DFT results

## Cl5Re (space group C2/c, No. 15)
r²SCAN+rVV10 results
degree of spin polarisation of a current flowing in the best direction: 0.0 %
maximal altermagnetic spin-splitting energy: 0.00 eV
average altermagnetic spin splitting: 0.000 eV
altermagnetic (AM) stabilisation energy ΔE = min(E_non-AM) − min(E_AM): -10.3 meV per magnetic atom

## VPO4·H2O (space group C2/c, No. 15)
r²SCAN+U results
degree of spin polarisation of a current flowing in the best direction: 0.0 %
maximal altermagnetic spin-splitting energy: 0.00 eV
average altermagnetic spin splitting: 0.000 eV
altermagnetic (AM) stabilisation energy ΔE = min(E_non-AM) − min(E_AM): -2.9 meV per magnetic atom

## F9Fe2Sc (space group P-3m1, No. 164)
r²SCAN+U results
degree of spin polarisation of a current flowing in the best direction: 0.0 %
maximal altermagnetic spin-splitting energy: 0.00 eV
average altermagnetic spin splitting: 0.000 eV

## Br4CrMn (space group P21212, No. 18)
r²SCAN+U+rVV10 results
degree of spin polarisation of a current flowing in the best direction: 0.0 %
maximal altermagnetic spin-splitting energy: 0.00 eV
average altermagnetic spin splitting: 0.000 eV
altermagnetic (AM) stabilisation energy ΔE = min(E_non-AM) − min(E_AM): -11.2 meV per magnetic atom

## K2MoCl6 (space group I4/mmm)
DFT (r2SCAN) results
degree of spin polarisation of a current flowing in the best direction: 0.0 %
maximal altermagnetic spin-splitting energy: 0.00 eV
average altermagnetic spin splitting: 0.000 eV

## Co9S8 (space group Fm-3m)
DFT (r2SCAN) results
degree of spin polarisation of a current flowing in the best direction: 0.0 %
maximal altermagnetic spin-splitting energy: 0.00 eV
average altermagnetic spin splitting: 0.000 eV

## CuF2 (space group Pca21, No. 29)
r²SCAN+rVV10 results
degree of spin polarisation of a current flowing in the best direction: 0.0 %
maximal altermagnetic spin-splitting energy: 0.00 eV
average altermagnetic spin splitting: 0.000 eV
altermagnetic (AM) stabilisation energy ΔE = min(E_non-AM) − min(E_AM): -4.1 meV per magnetic atom

## FeMnSc2Si2 (space group Pmc21, No. 26)
DFT (r2SCAN) results
degree of spin polarisation of a current flowing in the best direction: 23 %
maximal altermagnetic spin-splitting energy: 0.35 eV
average altermagnetic spin splitting: 0.043 eV
altermagnetic (AM) stabilisation energy ΔE = min(E_non-AM) − min(E_AM): 6.9 meV per magnetic atom

## Y2MnFeO6 (space group P21/c)
DFT (r2SCAN) results
degree of spin polarisation of a current flowing in the best direction: 0.0 %
maximal altermagnetic spin-splitting energy: 0.00 eV
average altermagnetic spin splitting: 0.000 eV
altermagnetic (AM) stabilisation energy ΔE = min(E_non-AM) − min(E_AM): -5.5 meV per magnetic atom

## F4Mn (space group Fdd2, No. 43)
r²SCAN+rVV10 results
degree of spin polarisation of a current flowing in the best direction: 0.0 %
maximal altermagnetic spin-splitting energy: 0.00 eV
average altermagnetic spin splitting: 0.000 eV
altermagnetic (AM) stabilisation energy ΔE = min(E_non-AM) − min(E_AM): -4.2 meV per magnetic atom

## CrH2O4Sc (space group Cc, No. 9)
DFT (r2SCAN) results
degree of spin polarisation of a current flowing in the best direction: 0.0 %
maximal altermagnetic spin-splitting energy: 0.00 eV
average altermagnetic spin splitting: 0.000 eV
altermagnetic (AM) stabilisation energy ΔE = min(E_non-AM) − min(E_AM): -4.5 meV per magnetic atom

## CsNbI3 (space group P63/mmc)
r²SCAN+rVV10 results
degree of spin polarisation of a current flowing in the best direction: 0.0 %
maximal altermagnetic spin-splitting energy: 0.00 eV
average altermagnetic spin splitting: 0.000 eV
altermagnetic (AM) stabilisation energy ΔE = min(E_non-AM) − min(E_AM): -20.9 meV per magnetic atom

## Cu3FeSe4Tl2 (space group P42/mcm, No. 132)
r²SCAN+rVV10 results
degree of spin polarisation of a current flowing in the best direction: 0.0 %
maximal altermagnetic spin-splitting energy: 0.00 eV
average altermagnetic spin splitting: 0.000 eV

## Mo2O7Y2 (space group I41/a, No. 88)
r²SCAN+U results
degree of spin polarisation of a current flowing in the best direction: 0.0 %
maximal altermagnetic spin-splitting energy: 0.00 eV
average altermagnetic spin splitting: 0.000 eV

## Cu4O3 (space group I41/amd)
DFT (r2SCAN) results
degree of spin polarisation of a current flowing in the best direction: 0.0 %
maximal altermagnetic spin-splitting energy: 0.00 eV
average altermagnetic spin splitting: 0.000 eV
altermagnetic (AM) stabilisation energy ΔE = min(E_non-AM) − min(E_AM): -8.8 meV per magnetic atom

## CsScCl3 (space group P63/mmc)
DFT (r2SCAN) results
degree of spin polarisation of a current flowing in the best direction: 0.0 %
maximal altermagnetic spin-splitting energy: 0.00 eV
average altermagnetic spin splitting: 0.000 eV
altermagnetic (AM) stabilisation energy ΔE = min(E_non-AM) − min(E_AM): -0.2 meV per magnetic atom